crystal & system & theory & remark & Bader charge of W (ground state) [e] & Bader charge of W (with the core hole, counting its charge) [e] \\
\hline
clean W(110) surface & surface W atom (bonded to 10 W, and to 2 C and Ru of the adsorbate; 0.1 Å below the adsorbate-free surface's top heavy atom) beside intact adsorbed tricarbonyl(2,3-dimethylbutadiene)ruthenium, coverage 0.88 per nm² & r2SCAN on r2SCAN+rVV10 geometries & at best metastable, as a reacted form is lower & 0.36 & -0.23 \\